Simulation summary

Calculations on hafnium-site niobium next to fluorine at an interstitial site (Nb_Hf–F_i) in monoclinic hafnium oxide (charge -2, spin 1, about C1 symmetry, nucleus: Nb with 7 O at 2.07 to 2.33 Å, part of the defect and with the most spin) with r2SCAN on HSE06 geometries (remark: transition-metal guests' couplings missed their lab check; much of the isotropic part may be the PAW potential's error; the PAW potential put a test molecule's isotropic part far off; the orbital term is left out, and may be large; in a test radical the isotropic part was over 25% off the all-electron value) yield an isotropic part of the ⁹³Nb hyperfine tensor of -228 MHz.